Q: What does MACE-MPA-0 (machine-learned potential) give for Bi1 Cs1 K3 O12 Ta3 (R-3m, rhombohedral)?
A: The G_VRH is 95.98 GPa, the VRH-averaged elastic modulus E is 233.4 GPa, the largest normal-mode wavenumber at the simulation cell's Brillouin-zone center is 771.4 cm⁻¹, the Poisson's ratio νH in the Hill approximation is 0.216, the isotropic aggregate VP is 6.109 km/s and the polycrystalline transverse sound velocity is 3.677 km/s.

Q: What does r2SCAN meta-GGA give for Au substituting for Ru (Au_Ru) (site 2 of 3) in Ru-Co-Cu compound Ru3Co6Cu5 (P3m1, trigonal) (11.1% Au doping) (remark: doubtful: the result may have an error that comes from the set-up or the analysis)?
A: The total spin magnetic moment of the cell is 36.6 μB.

Task: estimate the HSE06 hybrid DFT result for Ni substituting for P (Ni_P) in Ag3 P1 Se4 (Pmn21, orthorhombic) (sublattice concentration 1/4) (remark: doubtful: it includes the strain energy of another functional's geometry).
Answer: substitutional energy 1.9 eV

Task: estimate the r2SCAN meta-GGA result for neutral antisite Fe on the Pt sublattice (Fe_Pt) in Fe-Co-Pt-Ni compound Fe3Co2PtNi6 (Pmm2, orthorhombic) (supercell of 48 atoms).
Answer: DOS near EF (about ±0.4 eV) 0.551 states/eV per atom, spin polarisation of the electronic states near the Fermi level -50.73 %, total spin magnetic moment of the cell 71.57 μB and maximum site-projected spin moment 3.196 μB

Q: What does rVV10 give for Br1 H2 Lu1 (R-3m, rhombohedral)?
A: The cell volume per atom is 15 Å³/atom.

Task: estimate the DFT (PBEsol) result for Cd substituting for Al (Cd_Al) (site 2 of 2) in ordered Ga0.4Al0.6P (C2, monoclinic) (sublattice concentration 1/9).
Answer: substitutional energy 2.0 eV

Task: estimate the r2SCAN meta-GGA result for a neutral vacant F site (Va_F) (site 2 of 4) in gallium fluoride GaF3 (Cmcm, orthorhombic) (supercell of 24 atoms).
Answer: total spin magnetic moment of the cell 1 μB and maximum site-projected spin moment 0.078 μB

Task: estimate the rVV10 result for P1 Sc2 Te2 (R-3m, rhombohedral).
Answer: cell volume per atom 26 Å³/atom

Q: What does PBEsol+D3(BJ) give for a (0001)-oriented surface of Te (P3121, trigonal) (6.0 Å thin film) (remark: doubtful: it includes the strain energy of another functional's geometry)?
A: The specific surface energy is 0.5 J/m2.

Task: estimate the DFT-LDA result for the Ba-Au-Ag-Zn compound Ba2Au6AgZn (C2/m, monoclinic).
Answer: DOS near EF (about ±0.2 eV) 0.347 states/eV per atom

Task: estimate the AM05 result for a neutral Se vacancy (site 4 of 4) in BaGe3Se4 (Pm) (32-atom cell, from the pure elements) (remark: doubtful: it includes the strain energy of another functional's geometry).
Answer: energy of formation 2.3 eV

Task: estimate the r2SCAN+SOC result for the Sc-Au compound ScAu5 (P-62m, hexagonal) (remark: doubtful: it includes the strain energy of another functional's geometry).
Answer: enthalpy of formation -0.4 eV per atom

Task: estimate the r2SCAN meta-GGA result for the (110) surface of V4CrMn (P4/mmm) (8.1 Å film).
Answer: mean nearest-neighbour (NN) spacing 2.397 Å, film thickness measured between the outermost atomic centers 6.027 Å and shortest interatomic contact 2.338 Å

Q: What does DFT (PBEsol) give for Bi substituting for Au in B11 TiAu (P4/nmm) (1 in 16)?
A: The substitutional energy is 1.3 eV.

Q: What does HSE06 hybrid DFT give for a neutral vacant Sr site (Va_Sr) in Sr-Mg-Ga compound SrMg4Ga2 (Cmmm, orthorhombic) (supercell of 42 atoms)?
A: The DOS near EF (about ±0.4 eV) is 0.380 states/eV per atom.

Q: What does r2SCAN+rVV10 give for a (001)-oriented surface of rubidium vanadium selenide Rb2VSe5 (C2, monoclinic) (14.8 Å thin film) (remark: not the ground state)?
A: The maximum site-projected spin moment is 0.072 μB.

Q: What does r2SCAN+D4 give for a two-dimensional structure of gallium aluminum selenide GaAlSe3 (C2/m, monoclinic) (2-layer stack)?
A: The CBM depth below vacuum is 4.3 eV.

Q: What does HSE06+D3(BJ) give for NbWS2Te2 (Cm)?
A: The calculated band gap is 0.0 eV.

Q: What does r2SCAN meta-GGA give for As2 Bi1 Ga4 P1 (P-4m2, tetragonal) (remark: doubtful: the gap is so narrow that the bands may be crossed or inverted)?
A: The calculated band gap is 0.0 eV.

Q: What does HISS give for the Ta-Nb compound Ta8Nb3 (C2/m, monoclinic)?
A: The DOS near EF (about ±0.4 eV) is 1.065 states/eV per atom.

Task: estimate the rVV10 result for neutral antisite Mn on the Te sublattice (Mn_Te) in manganese telluride MnTe2 (Cmcm, orthorhombic) (supercell of 24 atoms).
Answer: mean radial displacement of the defect's first coordination shell (positive outward) 0.461 Å and max. displacement of host atoms 1.381 Å

Task: estimate the r2SCAN meta-GGA result for Se5 Te1 Zr6 (P-62m, hexagonal).
Answer: DOS near EF (about ±0.4 eV) 0.395 states/eV per atom, G_VRH 68.08 GPa, VRH-averaged elastic modulus E 171.3 GPa, mixing enthalpy with respect to P63/mmc ZrTe and P63/mmc ZrSe 23.05 meV per atom, Poisson's ratio νH in the Hill approximation 0.258 and isotropic aggregate VP 5.402 km/s

Task: estimate the BEEF-vdW result for a thin (11-20)-oriented layer of ordered Ga0.75Al0.25P0.25Sb0.75 (~8 Å thick, indexed on the ordered crystal's axes).
Answer: CBM depth below vacuum 4.1 eV

Task: estimate the WC result for a (001)-oriented surface of scandium copper silicide ScCu2Si (Cmcm, orthorhombic) (9.5 Å thin film).
Answer: calculated band gap 0.0 eV